Calculated properties

According to r²SCAN, over all directions, SrCu2O2 in I41/amd has an electron band mass of 0.48 m₀.

According to r²SCAN, without spin-orbit coupling, over all directions, NaBiTiO4 in P21/c has an electron band mass of 1.43 m₀.

At the r²SCAN+rVV10 level, rhombohedral HgSn(BO3)2 in R-3 shows an electron band mass of 0.45 m₀.

At the r²SCAN, without spin-orbit coupling, over all directions level, rhombohedral Ca6HgI12 in R-3 shows an electron band mass of 0.90 m₀.

According to r²SCAN+rVV10, KBaBi(BO3)2 in C2/m has an electron band mass of 0.72 m₀.

According to r²SCAN+rVV10, monoclinic indium orthoarsenate (InAsO4) in P21/c has an electron band mass of 0.30 m₀.

According to r²SCAN, without spin-orbit coupling, over all directions, triclinic Ba18Y11BiMo6O54 in P-1 has an electron band mass of 3.19 m₀.

According to r²SCAN+rVV10, beta-krypton(II) fluoride has an electron band mass of 1.23 m₀.

According to DFT (r2SCAN), hexagonal boron nitride (BN) in P63mc has an electron band mass of 0.50 m₀.

At the r²SCAN+rVV10 level, LiI in Fm-3m shows an electron band mass of 0.57 m₀.

At the HSE06 with spin-orbit coupling where it matters, over all directions level, orthorhombic CaGe2O5 shows an electron band mass of 0.33 m₀.

At the r²SCAN, without spin-orbit coupling, over all directions level, hexagonal BaGa4O7 in P63/m shows an electron band mass of 0.32 m₀.